Computed values

r²SCAN+rVV10 gives Mo(CO)6 adsorbed on a full inhibitor layer of bis(dimethylamino)dimethylsilane (bound by SiMe2(NMe2)2 → SiC4H12N* + C2H6N*; 1.1 per nm²) on clean TiN(100) surface (supercell area of 1.78 nm²) a closest O···Ti contact, O of the molecule to Ti of the surface of 2.24 Å, a z-position of the precursor Mo relative to the top heavy atom of the undisturbed layer of 1.4 Å and a net Bader charge of the adsorbed molecule of -0.56 e. transition-state theory on optB88-vdW//r²SCAN+rVV10 gives bis(ethylcyclopentadienyl)ruthenium adsorbed on a full inhibitor layer of benzoic acid (bound by PhCOOH + OH* → C7H5O2* + H2O; 3.4 per nm²), less one molecule per cell, on a-SiO$_2$ with an OH site density of 4.1 sites/nm² (10 Pa gas pressure, 1.45 nm² cell) (remark: not checked against measurements; one patch of a glass that a learned potential made; the slab has a lower form; with estimated vibrations) a log10(θ) at adsorption-desorption equilibrium for the intact molecule, 250 °C, reactions ignored of -0.2. r²SCAN+rVV10 gives an inhibitor layer of (dimethylamino)trimethylsilane (bound by SiMe3(NMe2) + H* → SiC3H9* + C2H7N) on OH-terminated monoclinic HfO$_2$($\bar{1}$11) (2.3 terminal and 2.3 bridging OH nm⁻²) (surface cell area 1.31 nm², 0.8 molecules nm⁻²) a highest occupied level of the slab relative to vacuum of -6.65 eV and a conduction band minimum of the slab relative to vacuum of -1.98 eV. transition-state theory on optB88-vdW//r²SCAN+rVV10 gives HfCl4 adsorbed on a full inhibitor layer of pinacolborane (bound by HBpin → BC6H12O2* + ½ H2; 2.7 per nm²), less one molecule per cell, on bare W(110) (1.48 nm² cell, gas at 10 Pa) (remark: not checked against measurements; the inhibitors move aside, over an unknown barrier; with estimated vibrations) a log10(θ) at adsorption-desorption equilibrium for the intact molecule, 250 °C, reactions ignored of 0.0. optB88-vdW//r²SCAN+rVV10 predicts that the reaction C2F3O2* + H2O → CF3COOH + OH* at a full inhibitor layer of CF3COOH (bound by CF3COOH → C2O2F3* + ½ H2; 6.1 per nm²) on clean (111) surface of copper (supercell area of 1.48 nm²) (remark: r2SCAN+rVV10 missed its lab check on layers' densities and losses; includes a rearrangement of the surface) has a barrier height measured from the adsorbed state of 0.71 eV. transition-state theory on rev-vdW-DF2//r²SCAN+rVV10 predicts that tetrakis(dimethylamido)hafnium adsorbed on a full inhibitor layer of 1-hexene (bound by BuCHCH2 → C6H11* + ½ H2; 4.4 per nm²), less one molecule per cell, on bare Ru(0001) (1.57 nm² cell, gas at 10 Pa) (remark: not checked against measurements; with estimated vibrations) has a log10(θ) at adsorption-desorption equilibrium for the intact molecule, 250 °C, reactions ignored of -7.8. optB88-vdW//r²SCAN+rVV10 predicts that the reaction Ru(tmm)(CO)3 → Ru(tmm)(CO)2* + CO (Ru(tmm)(CO)3 = tricarbonyl(trimethylenemethane)ruthenium) on pristine amorphous Al$_2$O$_3$ (supercell area of 1.11 nm²) (remark: r2SCAN+rVV10 missed its lab check on barriers; one patch of a glass that a learned potential made; the adsorbed molecule has a nearly broken bond) has a barrier height measured from the adsorbed state of 1.30 eV.